Calculated properties

GaNi<sub>3</sub>Mn (No. 71) | r2SCAN | K<sub>0</sub>: 176 GPa
GaCd<sub>2</sub>AgTe<sub>4</sub> (No. 121) | r²SCAN+rVV10 | net magnetic moment μ: 0.00 μB per atom